At the HSE06 level, K₂Rb₂HClBr₂ (P2/m) shows an average distance from Rb to its 6 nearest neighbors of 3.296 angstrom.
At the PBEsol level, Rb2TlTb3S6 (C2/m) shows an average distance from Rb to its 6 nearest neighbors of 3.256 angstrom and an average distance from Tl to its 6 nearest neighbors of 3.234 angstrom.
At the HSE06 level, ZnNaRbS₂ (C2/c) shows an average distance from Rb to its 6 nearest neighbors of 3.452 angstrom.
At the PBEsol level, Tb₃Tl₂RbS₆ (C2/m) shows an average distance from Rb to its 6 nearest neighbors of 3.226 angstrom and an average distance from Tl to its 6 nearest neighbors of 3.205 angstrom.